Q: What does SevenNet-0 (machine-learned potential) give for the (010) surface of ThZrTiO6 (space group Cm) (3.9 Å film)?
A: The surface energy is 0.7 J/m².